Computed values

Calculations on initially bare Pt(111), after adsorbing 7.5 O per nm² (0.80 nm² cell) with r2SCAN+rVV10 (remark: a rebuilt layer, which a real surface needn't reach; from a provisional projection; r2SCAN+rVV10's magnetism here may be an artefact) yield an initial (pre-modification) average ICOHP of the surviving Pt–Pt back bonds of a lifted surface Pt that gains 4 O from the added atoms of -1.17 eV and an avg. ICOHP, intact back bonds to Pt (modified surface, lifted surface Pt bonded to 4 added O) of -0.16 eV.